DFT results

PBEsol on r2SCAN+rVV10 geometries predicts that an MFM capacitor at V = 0 (film: Pca21 Hf0.5Zr0.5O2 (001), both electrodes: Mo (110)) (8 cation planes thick, ordered alloy, bcc Mo strained to fit the film, abrupt single-domain model, polarization counted from cubic fluorite, with 1/2 O removed and 1/2 N added for each outermost cation at its top interface, at the top electrode) (remark: the same calculation in r2SCAN+rVV10 missed its lab check; includes any change in the interface's bonding) has a Δφ_Bn on switching P from pointing toward the electrode to pointing away from it of 0.14 eV.
TASK on r2SCAN+rVV10 geometries predicts that a shorted capacitor of polar (Pca21) Hf0.5Zr0.5O2 (111) between Ru(0001) electrodes (6 cation planes thick, ordered alloy, hcp Ru strained to fit the film, abrupt single-domain model, polarization counted from cubic fluorite, with Nb in place of all the outermost cations and 1/2 O added for each outermost cation at its top interface, at the bottom electrode) (remark: the same calculation in r2SCAN+rVV10 missed its lab check; includes any change in the interface's bonding) has a Δφ_Bn on switching P from pointing toward the electrode to pointing away from it of -0.10 eV.